At the r2SCAN meta-GGA level, MgHfRh2 [Fm-3m, no. 225] shows a √⟨u²⟩ per Cartesian component for Mg at 0 K of 0.051 angstrom, a √⟨u²⟩ per Cartesian component for Hf at 0 K of 0.029 angstrom and a √⟨u²⟩ per Cartesian component for Rh at 0 K of 0.034 angstrom. At the r2SCAN meta-GGA level, Mg3SeS2 [Immm, no. 71] shows a √⟨u²⟩ per Cartesian component for Mg at 0 K of 0.060 angstrom, a √⟨u²⟩ per Cartesian component for Se at 0 K of 0.041 angstrom and a √⟨u²⟩ per Cartesian component for S at 0 K of 0.051 angstrom. At the r²SCAN+U level, Sr2FeO3 [Immm] shows a √⟨u²⟩ per Cartesian component for Sr at 0 K of 0.038 angstrom, a √⟨u²⟩ per Cartesian component for Fe at 0 K of 0.040 angstrom and a √⟨u²⟩ per Cartesian component for O at 0 K of 0.061 angstrom. According to r²SCAN+rVV10, ordered BaAs0.5P0.5 [Cm, no. 8] has a √⟨u²⟩ per Cartesian component for Ba at 0 K of 0.041 angstrom, a √⟨u²⟩ per Cartesian component for As at 0 K of 0.047 angstrom and a √⟨u²⟩ per Cartesian component for P at 0 K of 0.058 angstrom. According to r2SCAN meta-GGA, BaNb2O3(PO4)2 [R-3c, no. 167] has a √⟨u²⟩ per Cartesian component for Ba at 0 K of 0.042 angstrom, a √⟨u²⟩ per Cartesian component for Nb at 0 K of 0.034 angstrom, a √⟨u²⟩ per Cartesian component for P at 0 K of 0.040 angstrom and a √⟨u²⟩ per Cartesian component for O at 0 K of 0.061 angstrom. According to r²SCAN+rVV10, LaBiIn2Te4 [P2/m, no. 10] has a √⟨u²⟩ per Cartesian component for La at 0 K of 0.040 angstrom, a √⟨u²⟩ per Cartesian component for Bi at 0 K of 0.043 angstrom, a √⟨u²⟩ per Cartesian component for In at 0 K of 0.053 angstrom and a √⟨u²⟩ per Cartesian component for Te at 0 K of 0.044 angstrom. At the r2SCAN meta-GGA level, ScNbNi2Sn2 [R3m] shows a √⟨u²⟩ per Cartesian component for Sc at 0 K of 0.043 angstrom, a √⟨u²⟩ per Cartesian component for Nb at 0 K of 0.034 angstrom, a √⟨u²⟩ per Cartesian component for Ni at 0 K of 0.039 angstrom and a √⟨u²⟩ per Cartesian component for Sn at 0 K of 0.033 angstrom. At the r2SCAN meta-GGA level, C-type praseodymium sesquioxide shows a √⟨u²⟩ per Cartesian component for Pr at 0 K of 0.032 angstrom and a √⟨u²⟩ per Cartesian component for O at 0 K of 0.057 angstrom. According to r²SCAN+rVV10, AgAl5Te8 [P-42m, no. 111] has a √⟨u²⟩ per Cartesian component for Ag at 0 K of 0.052 angstrom, a √⟨u²⟩ per Cartesian component for Al at 0 K of 0.055 angstrom and a √⟨u²⟩ per Cartesian component for Te at 0 K of 0.042 angstrom. According to r2SCAN meta-GGA, ThRh2Si2 [I4/mmm, no. 139] has a √⟨u²⟩ per Cartesian component for Th at 0 K of 0.028 angstrom, a √⟨u²⟩ per Cartesian component for Rh at 0 K of 0.033 angstrom and a √⟨u²⟩ per Cartesian component for Si at 0 K of 0.046 angstrom. At the r2SCAN meta-GGA level, AgZnMn4Se8 [F-43m, no. 216] shows a √⟨u²⟩ per Cartesian component for Ag at 0 K of 0.047 angstrom, a √⟨u²⟩ per Cartesian component for Zn at 0 K of 0.049 angstrom, a √⟨u²⟩ per Cartesian component for Mn at 0 K of 0.047 angstrom and a √⟨u²⟩ per Cartesian component for Se at 0 K of 0.045 angstrom. According to r2SCAN meta-GGA, MgZrPt2Sb2 [I-42d, no. 122] has a √⟨u²⟩ per Cartesian component for Mg at 0 K of 0.057 angstrom, a √⟨u²⟩ per Cartesian component for Zr at 0 K of 0.033 angstrom, a √⟨u²⟩ per Cartesian component for Pt at 0 K of 0.030 angstrom and a √⟨u²⟩ per Cartesian component for Sb at 0 K of 0.033 angstrom. At the r²SCAN+rVV10 level, PtGeSe4 [C2/m, no. 12] shows a √⟨u²⟩ per Cartesian component for Pt at 0 K of 0.028 angstrom, a √⟨u²⟩ per Cartesian component for Ge at 0 K of 0.041 angstrom and a √⟨u²⟩ per Cartesian component for Se at 0 K of 0.040 angstrom. According to r²SCAN+U, GdFeO3-type TbVO3 has a √⟨u²⟩ per Cartesian component for Tb at 0 K of 0.031 angstrom, a √⟨u²⟩ per Cartesian component for V at 0 K of 0.036 angstrom and a √⟨u²⟩ per Cartesian component for O at 0 K of 0.053 angstrom. At the r2SCAN meta-GGA level, mercury(II) tungstate [C2/c, no. 15] shows a √⟨u²⟩ per Cartesian component for Hg at 0 K of 0.035 angstrom, a √⟨u²⟩ per Cartesian component for W at 0 K of 0.030 angstrom and a √⟨u²⟩ per Cartesian component for O at 0 K of 0.060 angstrom. At the r²SCAN+rVV10 level, HfZr2Se6 [P-3m1] shows a √⟨u²⟩ per Cartesian component for Hf at 0 K of 0.034 angstrom, a √⟨u²⟩ per Cartesian component for Zr at 0 K of 0.041 angstrom and a √⟨u²⟩ per Cartesian component for Se at 0 K of 0.040 angstrom. At the r²SCAN+U level, MnVF4 [P21/c] shows a √⟨u²⟩ per Cartesian component for Mn at 0 K of 0.045 angstrom, a √⟨u²⟩ per Cartesian component for V at 0 K of 0.042 angstrom and a √⟨u²⟩ per Cartesian component for F at 0 K of 0.065 angstrom. At the r²SCAN+rVV10 level, Ra2MgCl6 [P21/c] shows a √⟨u²⟩ per Cartesian component for Ra at 0 K of 0.041 angstrom, a √⟨u²⟩ per Cartesian component for Mg at 0 K of 0.058 angstrom and a √⟨u²⟩ per Cartesian component for Cl at 0 K of 0.061 angstrom. At the r2SCAN meta-GGA level, Sr2InHfO6 [P2_1/c, no. 14] shows a √⟨u²⟩ per Cartesian component for Sr at 0 K of 0.043 angstrom, a √⟨u²⟩ per Cartesian component for In at 0 K of 0.032 angstrom, a √⟨u²⟩ per Cartesian component for Hf at 0 K of 0.030 angstrom and a √⟨u²⟩ per Cartesian component for O at 0 K of 0.063 angstrom. According to r2SCAN meta-GGA, cubic cadmium peroxide [Pa-3, no. 205] has a √⟨u²⟩ per Cartesian component for Cd at 0 K of 0.038 angstrom and a √⟨u²⟩ per Cartesian component for O at 0 K of 0.059 angstrom. According to r2SCAN meta-GGA, huntite-type erbium aluminium borate has a √⟨u²⟩ per Cartesian component for Er at 0 K of 0.032 angstrom, a √⟨u²⟩ per Cartesian component for Al at 0 K of 0.042 angstrom, a √⟨u²⟩ per Cartesian component for B at 0 K of 0.049 angstrom and a √⟨u²⟩ per Cartesian component for O at 0 K of 0.052 angstrom. At the r²SCAN+rVV10 level, Ag3NbTe4 [P-43m, no. 215] shows a √⟨u²⟩ per Cartesian component for Ag at 0 K of 0.049 angstrom, a √⟨u²⟩ per Cartesian component for Nb at 0 K of 0.038 angstrom and a √⟨u²⟩ per Cartesian component for Te at 0 K of 0.043 angstrom. According to r²SCAN+rVV10, caesium dichloroiodide [R-3m, no. 166] has a √⟨u²⟩ per Cartesian component for Cs at 0 K of 0.053 angstrom, a √⟨u²⟩ per Cartesian component for I at 0 K of 0.047 angstrom and a √⟨u²⟩ per Cartesian component for Cl at 0 K of 0.068 angstrom. At the r2SCAN meta-GGA level, Ca2CuF6 [Cmce, no. 64] shows a √⟨u²⟩ per Cartesian component for Ca at 0 K of 0.047 angstrom, a √⟨u²⟩ per Cartesian component for Cu at 0 K of 0.043 angstrom and a √⟨u²⟩ per Cartesian component for F at 0 K of 0.063 angstrom.